{"formula": "Co2Ni5", "sg": "Immm", "case": "-1% uniaxial deformation along [100]", "xc": "DFT (PBEsol)", "volume [Å³/atom]": 10}